DFT-r2SCAN gives L12 ScPd3 a density of electronic states g(E) within roughly 0.2 eV on either side of the Fermi level of 0.538 states/eV per atom, a mean Fermi speed of 4.220 10⁵ m/s, a Drude ħω_p (rms average over x, y and z) of 4.914 eV and a ⟨ρλ⟩ (orientational average) of 11.78 10⁻¹⁶ Ω m².